DFT (PBEsol) predicts that TaRuAgO6 (space group P312) has a magnetic moment per atom of 0.19 μB per atom.
DFT-LDA predicts that MnVSe3 (space group P21/m) (+1.5% biaxial strain in the (001) plane) has a magnetic moment per atom of 0.00 μB per atom.
r2SCAN meta-GGA predicts that UAg2Si2 (space group I4/mmm) has a magnetic moment per atom of 0.57 μB per atom.
mBEEF gives intermetallic FeSnPb (space group Ima2) a magnetic moment per atom of 0.73 μB per atom.
DFT (PBEsol) gives the vanadium manganese germanide VMn2Ge (space group P4/mmm) (+2.4% biaxial strain in the (100) plane) a magnetic moment per atom of 0.24 μB per atom.
DFT (PBEsol) predicts that intermetallic Pd3Co2In2 (space group C2/m) has a magnetic moment per atom of 0.45 μB per atom.
r2SCANh gives the copper manganese indium telluride CuMn2InTe4 (space group I-42m) a magnetic moment per atom of 0.00 μB per atom.
HSE12 gives intermetallic IrNi6Au (space group P4/mmm) (on the lattice of IrNi6Cu) a magnetic moment per atom of 0.83 μB per atom.
PBEsol+SOC gives intermetallic FeAu (space group R-3m) (spins alternating (11-20) planes) a magnetic moment per atom of 0.00 μB per atom.
DFT-LDA predicts that Ru5Co2 (space group C2/m) (spins 120° spiral) has a magnetic moment per atom of 0.00 μB per atom.
PBE0-1/3 predicts that BaMnO8Sb2 (space group C2/m) (spins parallel) has a magnetic moment per atom of 0.25 μB per atom.
HSE06 hybrid DFT gives BaMnOsO6 (space group P312) (remark: doubtful) a magnetic moment per atom of 0.11 μB per atom.
DFT-LDA gives La2NiVO6 (space group R-3) (at 3 GPa) a magnetic moment per atom of 0.10 μB per atom.
r2SCAN meta-GGA gives intermetallic Ru3Rh2Co2 (space group R-3m) a magnetic moment per atom of 0.71 μB per atom.
rVV10 predicts that Cu2RhBr6 (space group R-3) has a magnetic moment per atom of 0.11 μB per atom.
HSE06 hybrid DFT predicts that BrCoLaNb2O7 (space group P4/mmm) (+0.75% biaxial strain in the (001) plane) has a magnetic moment per atom of 0.25 μB per atom.
r2SCAN meta-GGA gives CsCl-type CoSi (space group Pm-3m) (-3% biaxial strain in the (001) plane) a magnetic moment per atom of 0.34 μB per atom.
SOGGA predicts that intermetallic MnNi5Ga6 (space group Immm) (+2% biaxial strain in the (001) plane) (remark: not the ground state) has a magnetic moment per atom of 0.18 μB per atom.
HSE06 hybrid DFT predicts that the yttrium chromium aluminum oxide Y2CrAlO6 (space group P4/mmm) (remark: not the ground state) has a magnetic moment per atom of 0.30 μB per atom.
HSE06 hybrid DFT predicts that the cadmium manganese oxide CdMn2O4 (space group Imma) has a magnetic moment per atom of 0.29 μB per atom.
PBEsol+SOC predicts that the potassium nickel rhodium chloride KNiRhCl6 (space group P312) has a magnetic moment per atom of 0.22 μB per atom.
r2SCAN+rVV10 predicts that Br2CrI (space group C2) (spins alternating (100) planes) has a magnetic moment per atom of 0.00 μB per atom.
HISS gives TiRhCoPb (space group F-43m) (remark: not the ground state) a magnetic moment per atom of 0.50 μB per atom.
DFT (PBEsol) gives B2FeInO6 (space group R-3) (spins parallel) a magnetic moment per atom of 0.50 μB per atom.